First-principles data

rVV10 run on CoAgAl2 (P4/mmm, #123) finished: lowest optical phonon frequency at Γ (imaginary shown as negative) = 82.56 cm⁻¹
r2SCAN meta-GGA run on tellurium (Pm-3m, #221), under 4 GPa finished: N(E) within ~0.2 eV of EF = 0.510 states/eV per atom, mean Fermi velocity ⟨vF⟩ = 16.73 10⁵ m/s